Computed values

With HSE06, we obtain for P substituting for N (6-fold site) in wurtsalt ZnZrN2 (P3m1) (1 in 18) a lattice constant a of 3.304 Å, a lattice constant c of 5.322 Å, a mean distance from the doped site to its 6 nearest neighbours of 2.471 Å and a change in volume per atom of 2.706 %.